Compound, Case, Functional, Remark, Result
vitreous SiO2, "one Kr atom, transition-state structure in the ring of 9 Si and 9 O forming one cell's limiting constriction, whose centre lies 2.18 Å from the nearest atom of the undistorted network, shortest contact 2.70 Å from guest Kr to host O", r2SCAN+rVV10, a learned potential made the glass, rigid-host harmonic ω_max of the guest 200 cm-1; 2nd highest harmonic frequency of the guest (host atoms fixed) 90 cm-1
porous OSG (SiCOH) network of composition Si27C18O45H54 with three Si atoms for every two methyl groups, "one CH4 molecule, at one cell's lowest site, centred 2.9 Å from the nearest atom of the undisturbed glass, closest contacts H to H 2.53 Å and H to H 2.57 Å, at rest", r2SCAN+rVV10, the glass is a bond-switching model, rigid-host harmonic ω_max of the guest 3130 cm-1; 2nd highest harmonic frequency of the guest (host atoms fixed) 3130 cm-1; 3rd highest harmonic vibrational wavenumber of the guest in the rigid glass 3120 cm-1; harmonic wavenumber ν̃ of the 4th highest guest mode in a rigid glass matrix 3000 cm-1; harmonic wavenumber ν̃ of the 5th highest guest mode in a rigid glass matrix 1550 cm-1; harmonic wavenumber ν̃ of the 6th highest guest mode in a rigid glass matrix 1550 cm-1